Simulation summary

[GGA-PBE] Cu₂SnS₃ (Cc, no. 9), -1% (001) biaxial strain: E_strained − E_unstrained = 1.801 meV per atom, mean in-plane stress (negative in compression) = -1.293 GPa
[GGA-PBEsol] NaV₂S₄ (P2/m, no. 10) (remark: doubtful: it includes the strain energy of another functional's geometry): ΔEf = -1.21 eV per atom
[RPBE] rock-salt ZrN (Fm-3m), +3% biaxial strain in the (001) plane: near-Fermi-level density of states (DOS, window half-width ≈ 0.2 eV) = 0.360 states/eV per atom, Fermi-surface average of vF = 9.400 10⁵ m/s, E_strained − E_unstrained = 34.87 meV per atom, mean in-plane stress (negative in compression) = 14.03 GPa
[AM05] CdSiP₂ (R3m, no. 160): near-Fermi-level density of states (DOS, window half-width ≈ 0.2 eV) = 0.274 states/eV per atom, Fermi-surface average of vF = 3.616 10⁵ m/s
[GGA-PBE] InTiO₃ (Pm3̄m, no. 221): volume = 12.0 Å³/atom
[PBE+U] Ag2MnVF7 (Imma): ΔEf = -2.43 eV per atom
[rSCAN] ZnNb₂Se₆ (P4₂/mnm, no. 136) (remark: doubtful: it includes the strain energy of another functional's geometry): ΔEf = -0.63 eV per atom
[GGA-PBEsol] Cu₄TiS₄ (I4̄2m, no. 121), -1.5% (001) biaxial strain: relative change in the (001) interplanar spacing = 1.692 %
[r2SCAN meta-GGA] Sr2ZrTiO6 (P4/mmm) (remark: doubtful: it includes the strain energy of another functional's geometry): ΔEf = -3.52 eV per atom
[GGA-PBEsol] 2H-SiC (P6₃mc, no. 186), +2.4% (101̄0) biaxial strain, out-of-plane dimension fixed: average electron effective mass = 0.36 m_0 [measured: unstrained SiC (α, P63mc): electron mass = 0.6 m_e (averaged effective mass)]
[DFT-LDA] Ni4GeSi3 (Amm2): near-Fermi-level density of states (DOS, window half-width ≈ 0.2 eV) = 0.276 states/eV per atom
[GLLB-SC] CdSnO2 (P4/nmm): average electron effective mass = 0.53 m_0
[rVV10] VSnS4 (P3m1): net spin moment = 0.17 μB per atom
[GGA-PBEsol] Ba2ZnTeO6 (Fm-3m): unit cell dimension a = 8.142 Å, calculated density = 6.935 g/cm3, average nearest-neighbor distance = 2.154 Å
[GGA-PBEsol] Sr₂TiCoO₆ (P4/mmm, no. 123), +1.5% [001] uniaxial strain: near-Fermi-level density of states (DOS, window half-width ≈ 0.2 eV) = 0.458 states/eV per atom, spin polarisation in the vicinity of the Fermi level = -88.44 %, applied uniaxial stress (σ > 0 for tension) = 3.037 GPa
[GGA-PBEsol] Ni3Fe (Pmmn): net spin moment = 1.12 μB per atom [measured: Ni3Fe (Cu3Au type, Pm-3m): saturation moment per atom = 1.2 μB (0 K, ordered state)]
[r2SCAN meta-GGA] ZrMoCN (P3m1, no. 156), -1.5% [0001] uniaxial strain: mean strain normal to the load axis = 0.889 %
[rigid-ion Morse (force field)] CaSrTi₂O₆ (Amm2, no. 38) (remark: doubtful): volume = 11.7 Å³/atom
[GGA-PBE] MoS₂, 2D sheet, uniaxially strained in-plane by +1.6%, normal to a shortest lattice vector, remaining dimensions unchanged: E_strained − E_unstrained = 2.709 meV per atom, uniaxial stress as force per unit width (positive for tension) = 1.998 N/m
[PBE+D3(BJ)] MoReP₂Br₂ (P6̄m2, no. 187): ΔEf = -0.08 eV per atom
[r2SCAN meta-GGA] ZnVF₅ (C2/c, no. 15): highest spin moment of any atom = 1.870 μB
[GGA-PBE] WCr₃N₄ (P6̄m2, no. 187) (remark: doubtful): volume = 8.8 Å³/atom
[MACE-MPA-0 (machine-learned potential)] SbBa₃ (Fm3̄m, no. 225): softest optical mode frequency at q = 0 (negative if unstable) = -50.24 cm-1
[PET-MAD-S 1.6 (machine-learned potential)] ZrIn₃ (Pm3̄m, no. 221): compression modulus = 67 GPa